DFT results

clean TiN (100) facet, inhibitor layer of CF3C2H4SH (bound by CF3C2H4SH → C3H4SF3* + ½ H2), surface cell area 1.78 nm²; r2SCAN+rVV10 (remark: this method missed its lab check on layers' densities and losses); ΔE_rxn per added molecule, 0 → 0.6 nm⁻²: -1.69 eV